Computed values

With r2SCAN, we obtain for an orthorhombic Cu₃SeBr₂(031) slab in Imm2 a surface energy of 0.18 J/m².
Calculations on the (221) surface of RhCuAl2 in Cmme with r2SCAN yield a surface energy of 1.90 J/m².
Calculations on an orthorhombic PbZrO₃(110) slab in Pbam with r2SCAN yield a surface energy of 0.99 J/m².
With r2SCAN, we obtain for an orthorhombic Hf₂Cu₂Ga₃(010) slab in Cmcm a surface energy of 1.78 J/m².
Calculations on the (0001) surface of NaSnP in P63mc with r2SCAN (remark: may be polar) yield a surface energy of 0.68 J/m².
With r2SCAN, we obtain for a hexagonal La₂Lu₃YMoSb₂(101̄0) slab in P6̄m2 a surface energy of 0.92 J/m².
Calculations on an orthorhombic IrPO₄(001) slab in Cmcm with r2SCAN (remark: may be polar) yield a surface energy of 1.45 J/m².
With r2SCAN, we obtain for the (101) surface of Ag2CuPO4 in P1 a surface energy of 0.51 J/m².
Calculations on an orthorhombic Sr₃BeO₄(001) slab in Pnma with r2SCAN+rVV10 yield a surface energy of 0.65 J/m².
With r2SCAN, we obtain for the (001) surface of LaTaO4 in Pbca a surface energy of 0.94 J/m².
With PBEsol, we obtain for an orthorhombic Pd₅Au₄Sn(131) slab in Cmmm a surface energy of 1.43 J/m².
With r2SCAN+rVV10, we obtain for an orthorhombic Al₂SbAs(122) slab in Pmn2₁ a surface energy of 0.83 J/m².
Calculations on a hexagonal Pt₂ZrAl(202̄1) slab in P6₃/mmc with r2SCAN yield a surface energy of 2.15 J/m².
Calculations on a tetragonal CeHfO₄(101) slab in I4₁/a with r2SCAN yield a surface energy of 1.17 J/m².
Calculations on a triclinic Hf₇OsO₁₆(100) slab in P1 with r2SCAN (remark: may be polar) yield a surface energy of 1.46 J/m².
With r2SCAN+rVV10, we obtain for a rhombohedral BiInF₆(112̄3) slab in R3̄ a surface energy of 0.43 J/m².